DFT results

LaY2Al9 (R-3m) was studied in isotropic Eliashberg theory in r²SCAN, where its superconducting temperature by isotropic Eliashberg theory equals 0.1 K.
Within isotropic Eliashberg theory in r²SCAN, NiGaGe (F-43m) (spin-orbit: if heavy) is found to have a superconducting temperature by isotropic Eliashberg theory of 0.7 K.
Zr2Nb6MoPb (P4/mmm) was studied in isotropic Eliashberg theory in r²SCAN, where its superconducting temperature by isotropic Eliashberg theory equals 8.3 K.
Sr4CdSi7 (Fmm2) was studied in isotropic Eliashberg theory in r²SCAN, where its superconducting temperature by isotropic Eliashberg theory equals 6.7 K.
Within isotropic Eliashberg theory in r²SCAN, Ti2WB2C2 (R-3m) is found to have a superconducting temperature by isotropic Eliashberg theory of 2.4 K.
Within isotropic Eliashberg theory in r²SCAN, Mo2Si2P5 (R3m) (spin-orbit: if heavy) is found to have a superconducting temperature by isotropic Eliashberg theory of 0.0 K.
NbMo4N3 (C2/m) was studied in isotropic Eliashberg theory in PBEsol, where its superconducting temperature by isotropic Eliashberg theory equals 18.2 K.
Sc8O7 (R-3m) was studied in isotropic Eliashberg theory in r²SCAN, where its superconducting temperature by isotropic Eliashberg theory equals 15.8 K.
Within isotropic Eliashberg theory in PBEsol, Sc2Hf4C7 (I4/mmm) is found to have a superconducting temperature by isotropic Eliashberg theory of 0.1 K.
TiNb2 (P-3m1) was studied in isotropic Eliashberg theory in PBEsol, where its superconducting temperature by isotropic Eliashberg theory equals 15.4 K. As measured, TiNb2 (Im-3m) has a superconducting temperature of 9.3 K.
Y2Re3Ru (P63/mmc) (spin-orbit: if heavy) was studied in Eliashberg theory (on r²SCAN's linear response, with PBEsol's spin-orbit correction), where its superconducting temperature by isotropic Eliashberg theory equals 4.6 K, its superconducting temperature by anisotropic Eliashberg theory in r2SCAN, with any correction for spin-orbit coupling equals 4.9 K, its electron-phonon coupling λ equals 0.73, its logarithmic mean energy of the phonons that couple in r2SCAN, with any correction for spin-orbit coupling equals 13.8 meV, its Sommerfeld coefficient γ in r2SCAN, with any correction for spin-orbit coupling equals 19.55 mJ/(mol K²) and its London penetration depth without defects in r2SCAN, with any correction for spin-orbit coupling equals 73 nm.
Within isotropic Eliashberg theory in r²SCAN, MoGe (P213) (spin-orbit: if heavy) is found to have a superconducting temperature by isotropic Eliashberg theory of 9.6 K.
Within isotropic Eliashberg theory in r²SCAN, InTi3N2 (P63/mmc) (spin-orbit: if heavy) is found to have a superconducting temperature by isotropic Eliashberg theory of 7.5 K.
Hf3Ti2TaN6 (Cm) was studied in isotropic Eliashberg theory in r²SCAN, where its superconducting temperature by isotropic Eliashberg theory equals 12.1 K.
HfTaNb2 (Fm-3m) was studied in isotropic Eliashberg theory in PBEsol, where its superconducting temperature by isotropic Eliashberg theory equals 20.2 K.
Nb4MoGaAl2 (I4/mcm) (spin-orbit: if heavy) was studied in isotropic Eliashberg theory in r²SCAN, where its superconducting temperature by isotropic Eliashberg theory equals 7.6 K.